Calculated properties

Task: estimate the PET-OMAD-S (machine-learned potential) result for Na4HgP2 (space group R-3m).
Answer: ΔEf -0.35 eV/atom

Task: estimate the r²SCAN result for YWF6 (space group Fm-3m).
Answer: ΔEf -3.04 eV/atom

Q: What does optB86b-vdW give for LuAu4In (space group Cmmm) (remark: doubtful: it includes the strain energy of another functional's geometry)?
A: The ΔEf is -0.53 eV/atom.

Task: estimate the HSE result for MgB2C2 (space group Pnnm).
Answer: ΔEf -0.20 eV/atom

Task: estimate the GGA-PBEsol result for LaPd2Pt2Ag (space group Imm2).
Answer: ΔEf -0.61 eV/atom

Task: estimate the GGA-PBEsol result for LaSc2NS2 (space group P-3m1).
Answer: ΔEf -1.95 eV/atom

Task: estimate the SCAN+rVV10 result for Sr3STe2 (space group I4/mmm).
Answer: ΔEf -2.08 eV/atom

Q: What does rMS-RPBEl give for Sc4Zr2Bi2ON (space group I4/mmm)?
A: The ΔEf is -1.02 eV/atom.

Q: What does LDA give for discandium carbide (space group Pnnm)?
A: The ΔEf is -0.42 eV/atom.

Task: estimate the rev-vdW-DF2 result for TiNbAlC (space group P63mc) (remark: doubtful: it includes the strain energy of another functional's geometry).
Answer: ΔEf -0.70 eV/atom

Q: What does r²SCAN give for Sc2TiCu3 (space group Cmmm)?
A: The ΔEf is -0.19 eV/atom.

Task: estimate the rev-vdW-DF2 result for TaMoW8 (space group P-1) (remark: doubtful: it includes the strain energy of another functional's geometry).
Answer: ΔEf -0.05 eV/atom